DFT-PBEsol run on rhombohedral Sb (R-3m), (0001)-oriented surface, 3.7 Å film finished: electron affinity (EA) = 4.23 eV
HSE06@PBE run on orthorhombic ZnGeN2, (100)-oriented surface, 13.6 Å film finished: theoretical minimum direct band gap = 2.332 eV [measured: bulk ZnGeN2 (Pna21): band gap 3.3 eV (approximate value)]